DFT results

Crystal	Space group	System	Functional	Remark	Result
CdBi2	I4122, tetragonal	substitutional silver impurity at the cadmium site, substituted fraction x = 1/8	r2SCAN+SOC	doubtful: it includes the strain energy of another functional's geometry	substitution energy 0.54 eV
Ga3Al3PSb5	Pmm2, orthorhombic	neutral vacancy on the aluminum sublattice (site 3 of 3), 24-atom host supercell	HSE	-	calculated widest gap near the Fermi level 0.500 eV; calculated gap between filled and empty levels 0.000 eV
U2PN2	P-3m1, trigonal	(11-20) facet, 3.7 Å thick film	LDA+SOC	doubtful: the cells may be in different spin or electronic states, so their differences needn't come from the stated change	net moment 0.39 μB/atom
V2NbTa2C5	I4/mmm, tetragonal	(110) facet, 4.3 Å thick film	optB88-vdW	doubtful: it includes the strain energy of another functional's geometry	surface energy 1.81 J/m2
Cu2GeSTe2	Imm2	-	vdW-DF3-opt1	-	density of states within about 0.2 eV of the Fermi level 0.275 states/eV per atom
Ru2NiCuAl4	I4mm, tetragonal	(100) facet, 10.0 Å thick film	HSE12s	-	density of states within about 0.2 eV of the Fermi level 0.391 states/eV per atom
WMo2S6	-	substitutional chromium impurity at the tungsten site in a sheet, substituted fraction x = 1/4	WC	-	electron affinity 4.42 eV
BaHg2	Imma, orthorhombic	-	r2SCAN+SOC	-	density of states within about 0.4 eV of the Fermi level 0.670 states/eV per atom
In2BiS4	Imma, orthorhombic	-	r²SCAN	-	lattice constant a 7.933 Å; lattice constant b 8.105 Å; lattice constant c 11.32 Å; density 5.172 g/cm³; mean distance to the nearest neighbour 2.634 Å; mean distance from S to its 4 nearest neighbours 2.720 Å
In3AlN2P2	Amm2	neutral P vacancy, 32-atom cell	HSE	-	calculated gap between filled and empty levels 0.000 eV
Al2SiS	I-42d, tetragonal	(110) facet, 11.7 Å thick film	r2SCAN+D4	-	surface energy 0.92 J/m2
K2TiWN4	I-4, tetragonal	neutral vacancy on the nitrogen sublattice, 40-atom host supercell	r²SCAN	-	mean outward shift of the defect site's first shell of neighbours -0.284 Å; largest shift of a host atom 1.093 Å